Computed values

cubic In2O3 (Ia-3) doped with 1.9×10²¹ cm⁻³ Se (6.25% of the In sites), periodically repeated neutral dopants, site with 6 O neighbors and point symmetry 1, r2SCAN lattice constants of the pristine host, no SOC
functional: r2SCAN meta-GGA
remark: the same calculation in HSE06 missed its lab check; another form is close in energy, and other methods may prefer it
Fermi level above the valence band edge: 3.333 eV
rise of the absorption edge: 1.711 eV
optical effective mass of the electrons: 0.524 m_e
unscreened plasma energy: 2.24 eV